DFT results

## AuNpP₂O₈ in P1̄
r²SCAN+U results
electrons per atom (filled shells, P 3p): 1.0
band centre from the valence band top (filled shells, P 3p): -6.21 eV
electrons per atom (filled shells, O 2p): 4.8
band centre from the valence band top (filled shells, O 2p): -4.02 eV

## Zn₃AuBa₃ in C2/m
r²SCAN results
states at Fermi level with spin-orbit coupling: 0.74 per eV per atom

## Ru₃W in P6̄m2
r²SCAN results
permittivity at 633 nm (ε1): -7.0
permittivity at 633 nm (ε2): 44

## BiGa₂As in R3m
r²SCAN+rVV10 results
colour CIELAB (L*): 70
colour CIELAB (a*): 1
colour CIELAB (b*): 0.00
colour CIELAB (C*): 1

## Ba2Ga5Ge in Cmcm
r²SCAN results
electrons per atom (filled shells, Ge 4s): 1.4
band centre from the Fermi level (filled shells, Ge 4s): -8.33 eV
electrons per atom (filled shells, Ge 4p): 3.3
band centre from the Fermi level (filled shells, Ge 4p): -2.18 eV

## C₂₆H₃₁NO₃ in P1
HSE06 results
calculated least direct gap: 5.32 eV
calculated band gap with spin-orbit coupling: 5.25 eV

## Pd₄Yb₃ in R3̄
r²SCAN results
calculated band gap with spin-orbit coupling: 0.00 eV

## MgSc2Zr3N6 in C2/m
r²SCAN results
remark: metallic, and in good metals electrons carry most of the heat
bulk over shear modulus: 1.36
longitudinal sound speed: 8.87 km/s
transverse sound speed: 5.41 km/s
mean sound speed: 5.97 km/s
Debye temperature: 785 K
minimum lattice thermal conductivity: 2.1 W/(m K)

## C14H14N8S4 in P21/c
r²SCAN+rVV10 results
electrons per atom (filled shells, C 2p): 2.5
band centre from the valence band top (filled shells, C 2p): -5.52 eV
electrons per atom (filled shells, H 1s): 0.6
band centre from the valence band top (filled shells, H 1s): -7.14 eV
electrons per atom (filled shells, N 2p): 3.6
band centre from the valence band top (filled shells, N 2p): -5.52 eV

## KPbYCl6 in P-31c
r²SCAN shifted to the HSE06 gap + spin-orbit coupling results
refractive index at 589 nm (across c): 1.84
refractive index at 589 nm (along c): 1.78

## RuFeP in Pnma
r²SCAN results
elastic constant (C44): 115 GPa
elastic constant (C55): 95.4 GPa
elastic constant (C66): 105 GPa

## Sc3Mg2Cu2 in Cmmm
r²SCAN results
nearest neighbours (Cu–Cu): 2.49 Å
nearest neighbours (Mg–Cu): 2.69 Å
nearest neighbours (Sc–Cu): 2.71 Å
nearest neighbours (Sc–Mg): 3.16 Å